Calculated properties

1. Sc6CoNi (Pmmm, #47): DFT (PBEsol) density of states within about 0.2 eV of the Fermi energy 1.476 states/eV per atom, spin polarisation near the Fermi level 1.77 %, maximum site-projected spin moment 0.111 Bohr magnetons
2. AgCuCl6 (R-3), at 3 GPa: DFT-LDA density of states within about 0.2 eV of the Fermi energy 1.035 states/eV per atom